{"formula": "CaZn2(PO4)2", "sg": "P-1", "xc": "r2SCAN meta-GGA", "elastic constant (C45) [GPa]": -3.5, "elastic constant (C46) [GPa]": -1.8, "elastic constant (C56) [GPa]": -10.7}
{"formula": "Ca2NiIrN2", "sg": "P42/mnm", "xc": "r2SCAN meta-GGA", "elastic constant (C11) [GPa]": 251, "elastic constant (C12) [GPa]": 183, "elastic constant (C13) [GPa]": 56.6, "elastic constant (C33) [GPa]": 131, "elastic constant (C44) [GPa]": 41.0, "elastic constant (C66) [GPa]": 154}
{"formula": "Sr4Hf3TiO12", "sg": "P-1", "xc": "r2SCAN meta-GGA", "elastic constant (C11) [GPa]": 285, "elastic constant (C12) [GPa]": 112, "elastic constant (C13) [GPa]": 101, "elastic constant (C22) [GPa]": 295, "elastic constant (C23) [GPa]": 109, "elastic constant (C33) [GPa]": 310}
{"formula": "Sr2InOsO6", "sg": "#14", "xc": "r2SCAN meta-GGA", "elastic constant (C11) [GPa]": 246, "elastic constant (C12) [GPa]": 131, "elastic constant (C13) [GPa]": 123, "elastic constant (C22) [GPa]": 243, "elastic constant (C23) [GPa]": 103, "elastic constant (C33) [GPa]": 269}
{"formula": "TaVAl2", "sg": "#123", "xc": "r2SCAN meta-GGA", "elastic constant (C11) [GPa]": 189, "elastic constant (C12) [GPa]": 171, "elastic constant (C13) [GPa]": 94.0, "elastic constant (C33) [GPa]": 276, "elastic constant (C44) [GPa]": 128, "elastic constant (C66) [GPa]": 155}
{"formula": "Ca7Rh2Au2", "sg": "#44", "xc": "r2SCAN meta-GGA", "elastic constant (C44) [GPa]": 19.0, "elastic constant (C55) [GPa]": 26.9, "elastic constant (C66) [GPa]": 27.6}
{"formula": "Mn3Fe2V(PO4)6", "sg": "#1", "xc": "r²SCAN+U", "elastic constant (C45) [GPa]": 0.1, "elastic constant (C46) [GPa]": 9.8, "elastic constant (C56) [GPa]": -0.5}
{"formula": "C8H13NO5S", "sg": "#36", "xc": "r²SCAN+rVV10", "elastic constant (C11) [GPa]": 34.3, "elastic constant (C12) [GPa]": 2.9, "elastic constant (C13) [GPa]": 6.0, "elastic constant (C22) [GPa]": 22.7, "elastic constant (C23) [GPa]": 8.6, "elastic constant (C33) [GPa]": 33.6}